Si3Ge (P-4m2) with Bi on 1.04% of the Si sites (3.8×10²⁰ cm⁻³), ordered alloy, periodic array of neutral dopants, site beside 2 Si and 2 Ge, at the undoped r2SCAN lattice, a competing form, moved to the site beside 4 Si, site symmetry -42m / r²SCAN (remark: not checked against measurements) / total-energy difference relative to the preferred form with mm2 site symmetry: 0.14 eV / mean nearest-neighbour distance of bismuth: 2.624 Å / off-site displacement of the bismuth atom: 0.00 Å